| compound | system | functional | remark | energy referenced to the polar Pca21 film [meV per formula unit] |
|---|---|---|---|---|
| polar orthorhombic (Pca21) Hf0.5Zr0.5O2 with Sc on 6.25% of the cation sites and compensating vacancies on 1.56% of the O sites | clamped to the polar phase's (001) plane at 0% biaxial strain, in its own lowest orientation, one quasi-random Hf15Zr15Sc2O63 cell | r2SCAN | not checked against measurements | 0.0 |
| Hf0.5Zr0.5O2 (polar orthorhombic Pca2₁) doped with Ca on 3.12% of the cation sublattice and charge-balanced by vacancies on 1.56% of O sites | clamped to the polar phase's (001) plane at -2% biaxial strain, in its own lowest orientation, one quasi-random Zr16Hf15CaO63 cell | r2SCAN | not checked against measurements | -23.7 |